First-principles data

Compound	Symmetry	System	Theory	Remark	Defect formation energy [eV]
SrPb2F6	Immm	Sr_i^{0}, 36-atom cell, from the pure elements	r2SCAN	-	-1.02
NbW3Mo2C3	P3m1	V_W^{0} (site 3 of 3), 36-atom cell, from the pure elements	SevenNet-0 (machine-learned potential)	-	2.39
germanium(II) telluride	-	Ge_Te^{0} in a sheet, 36-atom cell, Ge-rich	PBEsol	-	1.18
ordered TaAs0.4P0.6	P-6m2	V_Ta^{0} (site 3 of 3), 30-atom cell, from the pure elements	BEEF-vdW	doubtful: it includes the strain energy of another functional's geometry	4.14
SrHgSn	Cmc2_1	C_i^{0}, 24-atom cell, from the pure elements	PET-MAD-S 1.6 (machine-learned potential)	doubtful: the cells may differ in a second way, such as a distortion that only some of them made, so their differences needn't come from the stated change	3.37
SrNiH6	R-3m	V_H^{0}, 32-atom cell, from the pure elements	LDA	doubtful	1.15
RbInP	C2/m	neutral F interstitial, 36-atom cell, from the pure elements	LDA	doubtful: it includes the strain energy of another functional's geometry	-3.80
Ga2AlN2As	Pm	V_N^{0} (site 1 of 4), 24-atom cell, from the pure elements	HSE06	doubtful: it includes the strain energy of another functional's geometry	2.24